Simulation summary

Calculations on MgTi3C (No. 221) with r²SCAN yield a ρ_calc of 3.892 g/cm³, an average nearest-neighbor distance of 2.301 Å, a lattice parameter a of 4.250 Å and a mean distance between the titanium site and the 2 closest atoms of 2.125 Å. Calculations on Cs2TaOCl5 (I4mm) with HSE06 yield a lattice parameter a of 7.192 Å, a unit-cell edge length c of 11.05 Å, a ρ_calc of 3.719 g/cm³ and an average nearest-neighbor distance of 2.551 Å. Calculations on RuCo2Ni2Si10 (No. 160) with MACE-MPA-0 (machine-learned potential) yield an incompressibility of 171 GPa. With r²SCAN, we obtain for CaZn2Ga (No. 166) (on the lattice of CaCu2Ga) an elastic Debye temperature θD of 300.8 K. Calculations on CrV2CN2 (No. 69) (+0.5% biaxial strain in the (001) plane) with PBEsol+DMFT yield a theoretical band-gap energy of 0.00 eV. Calculations on 1T-PdSe2 (P-3m1) (started as octahedral (1T)) with rVV10 yield an average DOS within approximately ±0.2 eV of the Fermi level of 0.439 states/eV per atom, an average band velocity magnitude at EF of 5.291 10⁵ m/s and an energy relative to the Pnnm phase of -28.44 meV atom⁻¹. With WC, we obtain for BaAg2ZnSn (No. 44) an average DOS within approximately ±0.2 eV of the Fermi level of 0.373 states/eV per atom. With WC, we obtain for LiAgCrO4 (No. 82) a theoretical band-gap energy of 1.79 eV. With WC, we obtain for SrMnO3 (No. 167) (remark: not the ground state) a net magnetic moment μ of 0.60 μ_B/atom. With r²SCAN, we obtain for MnTiH6 (R-3m) an average DOS within approximately ±0.2 eV of the Fermi level of 0.272 states/eV per atom, a spin polarization ratio near the Fermi energy of 18.12 % and a maximum local spin moment of 2.864 μ_B. Calculations on ordered Ba2NBr0.5I0.5 (No. 166) with MACE-MPA-0 (machine-learned potential) yield a lowest ω_opt(Γ) (< 0 if imaginary) of 30.92 cm⁻¹. With HSE06+D3, we obtain for Ga4Al4Se7S (P3m1) a volume of 24.8 A^3/atom.